Computed values

Crystal, Case, Method, Remark, Result
amorphous Si3N4 with surface densities of 4.3 NH2 and 4.3 NH per nm², "tetrakis(dimethylamido)hafnium adsorbed on a full inhibitor layer of hexafluoroacetylacetone (enol) (bound by Hhfac + NH2* → C5HO2F6* + NH3; 1.7 per nm²), less one molecule per cell,, 1.16 nm² surface unit cell", transition-state theory on rev-vdW-DF2//r2SCAN+rVV10, not checked against measurements; one patch of a glass that a learned potential made; the slab has a lower form; with estimated vibrations, Arrhenius activation energy of molecular desorption (250 °C) 0.79 eV; log10 of the rate constant of molecular desorption in s⁻¹ (150 °C) 9.6; log10 of the rate constant of molecular desorption in s⁻¹ (250 °C) 11.5; log10 of the rate constant of molecular desorption in s⁻¹ (350 °C) 12.7
H/Si(100)-(2×1) with H-Si-Si-H dimers, "etch step (*O)2(*SiH)SiH + HCl(g) → (*O)(*SiH)SiHCl + *OH (HCl breaking the Si-O back bond; O inserted in two of its back bonds), 1.18 nm² supercell", HSE06-D3(BJ)//r2SCAN+rVV10, not checked against measurements, adsorption energy before reaction (negative if bound) -0.31 eV; reaction energy (from the separated reactants to the product) -0.14 eV
clean (110) facet of Mo, "reaction C4H7O* + H2 → butanal + H* at a full inhibitor layer of butanal (bound by butanal → C4H7O* + ½ H2; 5.9 per nm²), 1.54 nm² surface unit cell", optB88-vdW//r2SCAN+rVV10, r2SCAN+rVV10 missed its lab check on layers' densities and losses; a lower path may exist; the reference surface relaxed to a lower form; the saddle may be that of another motion, transition-state energy (relative to the separated reactants) 0.77 eV; largest barrier from a minimum on the path itself 0.82 eV
gas-phase reaction GaCl3(PH3) → GaCl3 + PH3, -, PBE0-D3(BJ), this method missed its lab check, bond dissociation enthalpy at 298 K 71.7 kJ/mol; reaction entropy at 298 K and 1 bar 135 J/(mol K)
amorphous In-Zn-O with In:Zn = 1:2, "O atom (bonded to 2 In and 2 Zn at 1.98 to 2.18 Å), pristine, quenched model 2", r²SCAN, such values missed their lab check; a learned potential made the glass, quadrupole coupling C_Q of ¹⁷O 3.08 MHz; field-gradient asymmetry η 0.82
bare RuAl(110) surface, "surface Ru atom (bonded to 6 Al and 4 Ru, and to Br of the adsorbate; 0.1 Å above the adsorbate-free surface's top heavy atom; one of 2 alike) beside intact adsorbed SiBr4, surface coverage 1.00 nm⁻²", r2SCAN ΔSCF on r2SCAN+rVV10 geometries, "its lab check passed, but had no case like this; at best metastable, as a reacted form is lower", core-level Ru 3d5/2 binding-energy shift (relative to the substrate's own line) 0.02 eV; initial-state part of the Ru 3d5/2 shift (relative to the substrate's own line) 0.12 eV; final-state (screening) part of the Ru 3d5/2 shift (relative to the substrate's own line) -0.10 eV
bare Ru(0001), "surface Ru atom (bonded to 9 Ru, and to Cl and Hf of the adsorbate; level with the adsorbate-free surface's top heavy atom) beside intact adsorbed HfCl4, coverage 0.99 per nm²", r2SCAN on r2SCAN+rVV10 geometries, -, "Bader charge of Ru (ground state) 0.02 e; Bader charge of Ru (with the core hole, counting its charge) -0.26 e"
AlH3(N(CH3)3) adsorbed on Al-terminated Al3Ta(110) precovered with 3.6 N(CH3)2 per nm², 1.4 nm² cell, rev-vdW-DF2, this method missed its lab check on clean surfaces; an adsorbed state may be short-lived; it binds differently on the clean surface, change in adsorption energy from the clean surface (positive if weaker) 1.09 eV
bare AlN(10-10) surface, "etch step *NH2 + *NH → *N + NH3(g) (NH3 forming from NH2 and a neighbouring NH; once the site has reacted with 3 HF), surface unit cell of 0.93 nm²", transition-state theory on HSE06-D3(BJ)//r2SCAN+rVV10, not checked against measurements; the initial surface may have a lower form; the products lie above the transition state, log10 of the rate constant of crossing the barrier in s⁻¹ (25 °C) -38.8; log10 of the rate constant of crossing the barrier in s⁻¹ (250 °C) -16.3; log10 of the rate constant of crossing the barrier in s⁻¹ (600 °C) -4.3
GaF3(01-12) at its sixfold site, "reaction Ga* + 3 F* + 2 CH4(g) → Ga vacancy + GaF(CH3)2(g) + 2 HF(g) at a top Ga atom (originally bonded to 6 F), 2.01 nm² cell", r2SCAN+rVV10, this method missed its lab check on which materials etch, overall reaction energy per atom removed 6.29 eV
nonpolar o-phase (Pbcn) Hf0.5Zr0.5O2 (001) film with 6 layers of metal ions and vacuum on both sides, "indices based on a 5.0 × 5.7 × 5.2 Å unit cell, layered Hf/Zr ordering, bare surfaces", r2SCAN+rVV10, not checked against measurements, surface energy (mean of both faces) 1.94 J/m2; energy relative to the bulk monoclinic (P21/c) phase 699.4 meV per cation; energy of the crystal that it was cut from relative to the bulk monoclinic (P21/c) phase 131.8 meV per cation; magnitude of the difference between its faces' vacuum levels 0.00 eV
gas-phase dissociation ZrCpMe3 → ZrMe3 + Cp, -, B2GP-PLYP-D3(BJ)//ωB97X-D3(BJ), not checked against measurements, bond dissociation energy at 0 K 4.64 eV
gaseous ZnEt(nBu), name: butyl(ethyl)zinc, binary-encounter-Bethe (BEB) theory on Hartree-Fock orbitals with an ωB97M-V threshold, not checked against measurements, peak total electron-impact ionization cross section 19.3 Å²; electron energy at the peak of the ionization cross section 76 eV
pair of neutral Br and Au atoms in vacuum, "pair energy minus the sum of the isolated-atom energies, lowest state found", scalar-relativistic r2SCAN, not checked against measurements, interaction energy (1.4 Å apart) 33.72 eV; interaction energy (1.5 Å apart) 20.20 eV; interaction energy (1.6 Å apart) 11.42 eV; interaction energy (1.8 Å apart) 2.075 eV; interaction energy (2 Å apart) -1.586 eV; interaction energy (2.2 Å apart) -2.748 eV
binding of F⁻ to [RuF5(H2O)]²⁻ in water to give [RuF6]³⁻ and H2O, -, PBE0-D3(BJ)/SMD//B3LYP-D4 with no outer waters, the same calculation in ωB97M-V/SMD missed its lab check; the method's mean absolute error on like measurements is 8.8 log units, log10 of the binding constant at 25 °C 4.3
decomposition of surface-bound SiCl3CH3 to surface-bound SiCl2CH3 and chlorine adatom on W(110), -, harmonic transition-state theory on RPBE//rev-vdW-DF2, "the reactant is unbound in this method, so this means little", log10 of the forward rate constant in s⁻¹ (200 °C) 7.7; log10 of the forward rate constant in s⁻¹ (300 °C) 8.5; log10 of the forward rate constant in s⁻¹ (400 °C) 9.1